| Crystal | Theory | Remark | Result |
|---|---|---|---|
| AlH(CH₃)₂Cl* → AlH(CH₃)Cl* + CH₃* on Al/Sc-terminated Al₃Sc(111) | harmonic transition-state theory on rev-vdW-DF2 | this method missed its lab check on barriers | log10(k_f/s⁻¹) at 200 °C 2.7; log10(k_f/s⁻¹) at 300 °C 4.3; log10(k_f/s⁻¹) at 400 °C 5.5; 300 °C reverse rate constant per site at unit coverages, log10(k/s⁻¹) 5.1 |
| gas-phase reaction InCp + HF → InF + CpH | PBE0-D3(BJ) | not checked against measurements | ΔH_298K for the reaction 16.8 kJ mol⁻¹; reaction entropy change at 298 K, 1 bar 24 J/(mol K) |